DFT results

GAM predicts that the (110) surface of cubic Mn3IrSi (P213) (8.8 Å thick film) has a magnetic moment of 2.1 Bohr magnetons per atom.
GGA-PBEsol predicts that the (0001) surface of trigonal Co7Ni2 (P-31m) (12.0 Å thick film) has a magnetic moment of 1.4 Bohr magnetons per atom.
r²SCAN gives a slab model of the (001) surface of Ti3Zn2O (about 8 Å thick, orientation given in the ordered crystal's axes, with chromium in place of the outermost titanium) a magnetic moment of 0.4 Bohr magnetons per atom.
GGA-PBEsol gives a slab model of the (010) surface of FePd5 (about 11 Å thick, with platinum in place of the outermost palladium) a magnetic moment of 0.8 Bohr magnetons per atom.